Simulation summary

When SiH3 adsorbed on Si-terminated MnP-type RhSi(011) (axes b < a < c) precovered with 4.4 PF3 per nm² (1.58 nm² surface supercell) is calculated with rev-vdW-DF2, the shortest interfacial Si–Rh bond, adsorbate Si to surface Rh is 2.32 Å, the shortest Si(adsorbate)–Si(surface) bond length is 2.64 Å, the shortest interfacial H–Si bond, adsorbate H to surface Si is 1.69 Å and the r_max(Si–H), adsorbate-internal bonds is 1.68 Å.
When the reaction O-SiMe2(NMe2)* + H2O → O-SiMe2(OH)* + HNMe2 (co-reactant's ligand exchange; following O-H* + SiMe2(NMe2)2 → O-SiMe2(NMe2)* + HNMe2; the grafted Si is bonded to one O of the surface) on amorphous InGaZnO4 with a surface OH density of 6.9 nm⁻² (1.16 nm² surface cell) is calculated with rev-vdW-DF2//r²SCAN+rVV10 (remark: not checked against measurements; one patch of a glass that a learned potential made; the by-product is still bonded), the reaction energy from isolated reactants to adsorbed products (before desorption) is 0.19 eV.